HfTi2Cu4Si4 in Imm2 (+1% biaxial strain in the (010) plane) was studied in BEEF-vdW, where its density of electronic states g(E) within roughly 0.4 eV on either side of the Fermi level equals 0.520 states/eV per atom.
Within rVV10, V2Sn2S7Se in P3m1 is found to have a density of electronic states g(E) within roughly 0.4 eV on either side of the Fermi level of 0.432 states/eV per atom, a spin polarisation in the vicinity of the Fermi level of 81.74 % and a largest on-site spin moment of 1.159 μB.
Within DFT-r2SCAN, OV in F4̄3m, cubic (remark: not the ground state) is found to have a density of electronic states g(E) within roughly 0.4 eV on either side of the Fermi level of 0.466 states/eV per atom, a spin polarisation in the vicinity of the Fermi level of 2.76 % and a largest on-site spin moment of 1.818 μB.
Fe₃N₂ in I4/mmm, tetragonal (moments aligned ferromagnetically) was studied in PBEsol+SOC, where its density of electronic states g(E) within roughly 0.4 eV on either side of the Fermi level equals 0.946 states/eV per atom, its largest on-site spin moment equals 2.423 μB and its largest orbital moment magnitude on any atom equals 0.070 μB.
Within DFT (LDA), GaSb5 in C2/c (at 6 GPa) is found to have a density of electronic states g(E) within roughly 0.4 eV on either side of the Fermi level of 0.486 states/eV per atom.
Within DFT-HSE06, CoCuIn₈Ni₂ in P422, tetragonal (same cell size and shape as Ni₂AgCuIn₈) is found to have a density of electronic states g(E) within roughly 0.4 eV on either side of the Fermi level of 0.418 states/eV per atom.
Nb8Co4SnSb3 in Cm was studied in DFT (LDA), where its density of electronic states g(E) within roughly 0.4 eV on either side of the Fermi level equals 0.817 states/eV per atom.
Br₁₂CrCs₄Ge in R3̄m, rhombohedral was studied in N12, where its density of electronic states g(E) within roughly 0.4 eV on either side of the Fermi level equals 0.850 states/eV per atom, its spin polarisation in the vicinity of the Fermi level equals 26.93 % and its largest on-site spin moment equals 2.258 μB.